Calculated properties

an O vacancy with added H near the interface of Al2O3 on GaN(0001), 1.1 Å into the amorphous Al2O3 from interface 1, the Ga face, (0001), of GaN against Al2O3
functional: r²SCAN
remark: one site in one model; this method missed its lab check
length of the Ga-H bond, charge +1: 1.610 Å
harmonic Ga-H stretch wavenumber, charge state +1: 1682 1/cm
Ga-H stretching-mode wavenumber including anharmonicity, charge state +1: 1619 1/cm
harmonic ν̃(Ga–D) for defect charge +1: 1198 1/cm
anharmonic ν(Ga-D), q = +1: 1166 1/cm